Computed values

EtI adsorbed on diamond(100)-(2×1), with one H on each dimer atom (molecular adsorbate, areal density 0.99 nm⁻²) was studied in r²SCAN+rVV10 (remark: not checked against measurements), where its adsorption energy (negative if bound) equals -0.37 eV.
the gas-phase reaction CrO2I2 → CrO2I + I was studied in a collision-limit estimate on ωB97M(2)//PBE0-D3(BJ) (remark: not checked against measurements; far from the other functionals), where its log10 of an upper bound on the high-pressure rate constant in s⁻¹ (200 °C) equals -10.1, its log10 of an upper bound on the high-pressure rate constant in s⁻¹ (300 °C) equals -5.3 and its log10 of an upper bound on the high-pressure rate constant in s⁻¹ (400 °C) equals -2.0.
A C atom (bonded to H and 2 C; one of 3 alike) of intact adsorbed Pt(MeCp)Me3 on pristine TiN (100) facet (0.86 nm⁻² coverage) was studied in r²SCAN+rVV10 (remark: partly dissociated, with a bond stretched by over 18%), where its bond length C-H equals 1.09 Å, its shortest bond length C-C equals 1.37 Å, its longest bond length C-C equals 1.45 Å and its height above the adsorbate-free surface's top heavy atom equals 2.8 Å.
a 0°-aligned H-MoTe2 homobilayer with the top layer's anions over the bottom layer's cations (AbA BcB) (compressed along the stacking direction at 4 GPa, stacking written bottom first, anions in caps) was studied in optB86b-vdW (remark: not checked against measurements; sensitive to the choice of valence shells), where its interlayer spacing between the facing atomic planes equals 3.050 Å.